* plutonium trichloride, nanosheet: LDA+U+SOC electron affinity 4.5 eV
* BaFeSb₂O₆ [R3, No. 146]: r2SCAN meta-GGA (remark: without LO-TO splitting) highest phonon wavenumber at q = 0 (without LO–TO splitting) 692 cm⁻¹
* La4In5S13 [Pbam]: r2SCAN meta-GGA Debye temperature (elastic) 257.1 K
* TiBi [P2₁3, No. 198]: HSE12 density of states N(E) averaged over approximately EF ± 0.2 eV 0.361 states/eV per atom, GH 38.75 GPa, Young's modulus (Voigt–Reuss–Hill average) 103.3 GPa, elastic stiffness c11 178.6 GPa, elastic stiffness c12 66.05 GPa, elastic stiffness c44 30.07 GPa
* AlBiO₃ [C2/m, No. 12], +2% (001) biaxial strain: PET-OMat-S+D3(BJ) (machine-learned potential) strain energy per atom 5.023 meV atom⁻¹, average in-plane stress (tensile positive) 3.281 GPa
* HfTiAsB [P6₃mc, No. 186], lattice fixed to that of HfTiAsP: DFT (PBEsol) density of states N(E) averaged over approximately EF ± 0.2 eV 0.407 states/eV per atom, GH 68.83 GPa, Young's modulus (Voigt–Reuss–Hill average) 166.0 GPa, elastic stiffness c11 154.4 GPa, elastic stiffness c12 41.66 GPa, elastic stiffness c13 67.81 GPa
* Mn₂Pt₁₀AsP [I4/mmm, No. 139], magnetic ordering: ferromagnetic: DFT (PBEsol) volume 15 Å³/atom
* NaTlAu2I4 [I222]: TPSS (remark: doubtful: it includes the strain energy of another functional's geometry) ΔHf -0.5 eV/atom